Calculated properties

Y3Ag2Al (space group P-3m1) | PET-OMAD-S (machine-learned potential) (remark: without LO-TO splitting) | highest-frequency Γ mode without LO–TO splitting: 245 cm⁻¹
La2PdGe (space group Amm2) | GGA-PBEsol | formation energy per atom: -0.81 eV per atom
TiMoCN (space group P-6) | MACE-MPA-0 (machine-learned potential) | formation energy per atom: -0.44 eV per atom
WV2TaC4 (space group Pmm2) | SOGGA | formation energy per atom: -0.38 eV per atom